formula & space group & method & shear elastic modulus [GPa] & Young's modulus (Y) [GPa] \\
\hline
pseudocubic Si3P4 & P-43m & r2SCAN & 62 & 146 \\